Calculated properties

With LAK on r2SCAN geometries, we obtain for a Zn atom (bonded to 4 O; 3.80 Å from the defect) at interstitial H (charge +1; as a hydroxyl; nearest metals Zn at 2.3 Å, Zn at 2.4 Å, Zn at 2.5 Å, Zn at 2.8 Å and In at 3.3 Å) in amorphous In-Zn oxide (In:Zn = 1:3) (remark: such values missed their lab check; a learned potential made the glass; includes a lasting rearrangement of the glass; the sign means little, as η is near 1) a quadrupole coupling C_Q of ⁶⁷Zn of 24.7 MHz.